When Na3La2AcTe6 (C2/m) is calculated with r2SCAN (remark: doubtful), the electron band mass is 0.50 m_e.
We ran BEEF-vdW on RbCuTe (P63/mmc) and found that its electron band mass is 0.09 m_e.
When Ag4TiGeS6 (P1) is calculated with LDA (remark: doubtful), the electron band mass is 1.25 m_e.
We ran r²SCAN+D3(BJ) on ScBi3Se6 (R3m) and found that its electron band mass is 0.20 m_e.
We ran optPBE-vdW on Na2ZnSiSe2S2 (C2) and found that its electron band mass is 0.26 m_e.
We ran r²SCAN+rVV10 on AlB4N5 (R3m) and found that its electron band mass is 0.48 m_e.
We ran PBEsol on calcium disulfide (CaS2) (I4/mcm) and found that its electron band mass is 0.56 m_e.
We ran r²SCAN+D3(BJ) on Al2SnSi3O11 (P1) and found that its electron band mass is 0.71 m_e.
When In3Al3P5As (P3m1) is calculated with BEEF-vdW, the electron band mass is 0.14 m_e.
When Cs2SiCl4Br2 (I4/mmm) is calculated with PBEsol, the electron band mass is 0.58 m_e.
When Pb4Br4I3Cl (Cm) is calculated with r²SCAN+rVV10, the electron band mass is 0.44 m_e.
We ran r2SCAN on InSnBr3 (C2/m) and found that its electron band mass is 0.40 m_e.
When CdAt3 (C2) is calculated with WC, the electron band mass is 0.24 m_e.
When Ba4PBr5 (Immm) is calculated with LDA, the electron band mass is 0.44 m_e.
We ran PBEsol on NaYLuF7 (Amm2) and found that its electron band mass is 0.62 m_e.
We ran r2SCAN on YSc2InN4 (P-42m) and found that its electron band mass is 0.31 m_e.
When calcium scandate (CaSc2O4) (P21/m) is calculated with r2SCAN, the electron band mass is 1.35 m_e.
We ran PBEsol+D3(BJ) on CsRb2As (Fm-3m) and found that its electron band mass is 0.15 m_e.
We ran mBEEF on Ge2Bi2STe4 (R3m) and found that its electron band mass is 0.23 m_e.
We ran r2SCAN on Ra2BaSr3Se6 (Cm) (remark: doubtful) and found that its electron band mass is 0.42 m_e.
When Cd4PbS3Te2 (R3m) is calculated with HISS+SOC, the electron band mass is 0.25 m_e.
We ran r2SCAN on SrZnSeO5 (C2/c) and found that its electron band mass is 0.36 m_e.
We ran PBEsol on BaSeCl (Immm) and found that its electron band mass is 0.33 m_e.
We ran r²SCAN+D3(BJ) on AgIn3P2Se2 (P-4m2) and found that its electron band mass is 0.06 m_e.